PBEsol run on AuO (P42/mmc) finished: ΔHf = 0.06 eV/atom
PBEsol run on double perovskite strontium aluminum tantalate (Fm-3m), -2.4% uniaxial strain along [001] finished: atomic volume = 11.6 Å³/atom
r2SCAN run on K2LiScI3Br3 (Cm) (remark: doubtful) finished: conduction-band effective mass = 2.32 m₀
PBEsol run on Sc3Zn2Cd (P4/mmm) finished: lowest optical-branch frequency at the BZ center (negative for an imaginary mode) = 91.38 1/cm, phonon-limited in-plane resistivity ρab at 300 K = 32.07 micro-ohm cm, c-axis electron-phonon resistivity at 300 K = 33.05 micro-ohm cm, λe-ph = 0.306, mean free path le of conduction electrons at 300 K = 4.104 nm
MACE-MPA-0 (machine-learned potential) run on BeHg2ZnTe4 (Pmm2) finished: Hill-averaged shear modulus GH = 17.44 GPa, Young's modulus (Voigt–Reuss–Hill average) = 45.80 GPa, Poisson's ratio from the Hill-averaged bulk and shear moduli = 0.313, longitudinal sound speed in the polycrystalline material = 3.129 km/s, transverse acoustic velocity vT in polycrystalline form = 1.632 km/s, θD from the mean sound velocity = 172.6 K
GW (G₀W₀@HSE06) run on SrMgAlNbO6 (F-43m) finished: median of the optical transition energies = 10.34 eV
PET-OMAD-S (machine-learned potential) run on InGa2NAs2 (Imm2) finished: atomic volume = 19.9 Å³/atom
r2SCAN run on Hf2Ti4CN3 (C2) finished: crystal density = 7.989 g cm⁻³, mean NN distance = 2.116 Å, unit-cell edge length a = 5.196 Å, b-axis lattice constant = 9.650 Å, cell parameter along the c axis = 5.195 Å, lattice angle β of the conventional cell = 106.0 deg
WC run on MnZn3Te4 (P-42m) finished: maximum spin magnetic moment on a single atom = 4.095 μB
PBEsol run on Mg3CdTeS3 (R3m) finished: longitudinal sound speed in the polycrystalline material = 4.663 km/s, transverse acoustic velocity vT in polycrystalline form = 2.178 km/s, θD from the mean sound velocity = 248.3 K
DD-RSH-CAM run on aluminium tetraoxycarbide (Al4CO4) (Cmc21) finished: calculated Eg = 6.70 eV
r2SCAN+D3(BJ) run on CsMgSbBr6 (P312), at 3 GPa finished: calculated direct band gap = 2.868 eV
HSE06 run on Cs2Na2TiTe4 (C222) finished: calculated direct band gap = 2.211 eV, direction-averaged hole mass mh (harmonic mean) = 0.915 m₀
LC-ωPBE run on ZrRu2Si (Fm-3m), at 3 GPa finished: calculated Eg = 5.21 eV
PBEsol+SOC run on LaAu2Cu2 (I4/mmm) finished: density of electronic states g(E) within roughly 0.2 eV on either side of the Fermi level = 0.441 states/eV per atom
r2SCAN run on PtNi2Zn (I-4m2) finished: ΔHf = -0.26 eV/atom
PET-MAD-S 1.6 (machine-learned potential) run on nickel trialuminide (NiAl3) (Cmcm) finished: atomic volume = 14.4 Å³/atom
rev-vdW-DF2 run on Sc2InYN4 (Cmmm) finished: atomic volume = 12.6 Å³/atom
TASK run on InAl3P3Sb (P3m1), on the lattice of GaAl3P3Sb finished: calculated Eg = 1.11 eV
PBEsol run on In2GaTe3 (P-3m1), +2% biaxial strain in the (0001) plane finished: atomic volume = 28.0 Å³/atom
PET-OMat-S (machine-learned potential) run on Ba4N2HBr (R-3m) finished: atomic volume = 27.5 Å³/atom
MACE-MPA-0 (machine-learned potential) run on CsRbK2BeAs2 (R3m) finished: atomic volume = 38.8 Å³/atom
HISS run on NaAg2PoF (P4/mmm) finished: calculated Eg = 0.00 eV
r2SCAN run on lithium hexafluorotantalate (LiTaF6) (Fm-3m) finished: static dielectric constant κ = 5.5